Relaxed structures from a DFT study of Zn at the coincidence interface of Cu(111) with β-Si3N4(0001)

They can include metastable forms and reference structures, such as a clean host or a free molecule. Learned potentials proposed many of the starting structures, and made any amorphous part.

A slab (Cu60N32Si24Zn), relaxed in r2SCAN with the first 23 atoms held:
117
Lattice="7.5849 0 0 -3.7924 6.5687 0 0 0 37.65" pbc="T T F"
N 2.398 0.211 15.464
N 6.218 1.977 15.464
Si 0.215 2.674 15.516
N 0.006 4.386 15.549
N 2.779 4.402 15.464
Si -1.581 5.061 15.516
Si 1.384 5.423 15.516
Si 2.376 1.151 16.909
Si 5.415 1.488 16.909
N 1.024 2.183 16.947
N 3.798 2.197 16.91
Si 3.604 3.951 16.909
N -2.411 4.607 16.947
N 1.406 6.37 16.947
Cu 0.073 2.856 18.585
Cu -1.353 5.094 18.585
Cu 1.298 5.21 18.585
Cu 3.698 0.677 18.944
Cu 5.165 2.87 18.944
Cu 2.532 3.043 18.944
Cu 1.276 0.68 18.962
Cu 6.373 0.77 18.962
Cu 3.747 5.14 18.962
Zn 1.118 3.58 5.942
N 0.175 5.328 6.18
Si 0.385 1.559 6.697
N 2.721 4.641 6.726
N 1.803 0.462 6.789
N 6.305 1.037 6.804
Si -1.321 5.514 6.862
Si 1.688 5.968 6.877
N 3.811 2.298 8.012
Si 3.632 4.044 8.021
N -2.222 4.597 8.055
Si 2.393 1.304 8.242
Si 5.351 1.508 8.235
N 0.95 2.217 8.273
N 1.127 6.441 8.438
N 2.366 0.258 9.65
N 2.87 4.482 9.588
Si -1.546 5.094 9.639
N 6.171 2.014 9.669
Si 0.165 2.694 9.686
N 0.015 4.393 9.707
Si 1.394 5.41 9.728
Si 2.39 1.181 11.119
Si 5.364 1.52 11.124
N 0.992 2.193 11.132
N 3.779 2.211 11.078
Si 3.611 3.937 11.067
N -2.391 4.632 11.088
N 1.427 6.367 11.171
N 2.805 4.404 12.547
N 2.383 0.229 12.566
N 6.196 1.987 12.573
Si 0.198 2.683 12.59
N 0.01 4.396 12.603
Si -1.576 5.074 12.569
Si 1.401 5.419 12.604
Si 2.404 1.17 14.02
Si 5.379 1.512 14.023
N 1.006 2.185 14.037
N 3.794 2.196 14.039
Si 3.605 3.915 14.009
N -2.403 4.621 14.027
N 1.418 6.361 14.049
Cu 0.005 4.387 20.654
Cu -1.215 2.215 20.94
Cu 1.266 2.21 20.926
Cu -2.511 4.383 20.926
Cu 2.494 4.415 20.94
Cu -1.267 6.528 20.939
Cu 1.258 6.567 20.927
Cu 0.004 0.008 20.982
Cu 3.797 2.197 20.958
Cu 0.002 1.477 23.006
Cu 2.522 1.46 22.987
Cu 5.067 1.471 22.989
Cu -1.251 3.669 22.959
Cu 1.245 3.669 22.956
Cu 3.783 3.669 22.988
Cu -2.527 5.843 23.007
Cu -0.002 5.831 22.959
Cu 2.52 5.85 23.005
Cu 3.792 0.737 25.037
Cu -0.002 2.936 25.05
Cu 2.516 2.93 25.035
Cu 5.054 2.938 25.036
Cu 1.253 5.12 25.049
Cu 1.254 0.742 25.061
Cu 6.319 0.737 25.062
Cu -1.265 5.116 25.051
Cu 3.79 5.125 25.061
Cu 2.52 0.011 27.103
Cu 5.047 0.011 27.11
Cu 7.575 0.013 27.141
Cu -1.272 2.205 27.1
Cu 1.253 2.206 27.111
Cu 3.782 2.202 27.096
Cu -2.534 4.394 27.112
Cu -0.01 4.392 27.124
Cu 2.517 4.394 27.1
Cu 2.498 1.464 29.137
Cu 5.06 1.466 29.137
Cu 3.777 3.684 29.137
Cu -0.015 1.512 29.185
Cu -1.263 3.674 29.186
Cu 1.235 3.676 29.188
Cu -2.511 5.839 29.184
Cu -0.015 5.836 29.186
Cu 2.483 5.834 29.187
Cu 1.248 0.745 31.134
Cu 6.308 0.742 31.135
Cu 3.78 0.786 31.123
Cu 2.554 2.912 31.123
Cu 5.005 2.912 31.122
Cu 3.782 5.126 31.135
